First-principles data

Task: estimate the WC result for AgScS2 (silver scandium sulfide) [P3m1, #156].
Answer: computed Eg 1.34 eV

Task: estimate the HSE06 hybrid DFT result for NpSi [P21/m] (+4.5% biaxial strain in the (100) plane, other dimensions held).
Answer: computed Eg 0.00 eV

Task: estimate the HSE06 hybrid DFT result for the Mn-Fe-Au-Ga compound MnFeAu4Ga2 [P4/mmm, #123].
Answer: computed Eg 0.00 eV

Task: estimate the HSE06+D3 result for AuSbS2 [Pnma].
Answer: computed Eg 1.42 eV

Q: What does HISS give for the Hf-Ir-Au compound HfIrAu [Cmcm, #63]?
A: The computed Eg is 0.00 eV.

Task: estimate the HSE06+D3 result for Zr3HfS3Se5 [Cm, #8] (under +1.5% shear between [010] and [100]).
Answer: computed Eg 1.12 eV

Task: estimate the PBEsol+SOC result for Ni5PbGe (nickel lead germanide) [P4/mmm, #123].
Answer: computed Eg 0.00 eV

Q: What does HSE06 hybrid DFT give for Nb6MgPd3 [Amm2]?
A: The computed Eg is 0.00 eV.

Q: What does HSE06+D3(BJ) give for NbS2 [R-3m] (-2% uniaxial strain along [11-20])?
A: The computed Eg is 0.00 eV.
In the lab, unstrained NbS2 (2H, P63/mmc) shows a band gap of 0 eV (a metal, no gap).

Task: estimate the HSE12s result for the Ti-Ru compound Ti5Ru3 [Im-3m, #229].
Answer: computed Eg 0.00 eV

Task: estimate the PBEsol+D3(BJ) result for SiCP2 [Pmn21, #31].
Answer: computed Eg 0.00 eV

Task: estimate the r2SCAN+SOC result for YFeB (yttrium iron boride) [P4/nmm, #129].
Answer: computed Eg 0.00 eV

Task: estimate the DFT (PBEsol) result for V2NiRu7Si6 (vanadium nickel ruthenium silicide) [Fmm2, #42].
Answer: computed Eg 0.00 eV

Q: What does revPBE0 give for KAcCl4 (potassium actinium chloride) [P4/mmm, #123]?
A: The computed Eg is 6.74 eV.

Task: estimate the SOGGA result for BaYPdNiO5 [P4mm] (at 7.5 GPa).
Answer: computed Eg 0.00 eV

Task: estimate the HISS result for the Cu-Ni-Sn compound Cu2NiSn [P4/mmm, #123].
Answer: computed Eg 0.00 eV